Computed values

Calculations on Sb2Se2S (space group R-3m, #166) with r2SCAN+rVV10 yield a bulk modulus B_0 of 36 GPa.
Calculations on Sr2IrGa2 (space group C2/m) with r²SCAN yield a bulk modulus B_0 of 47 GPa.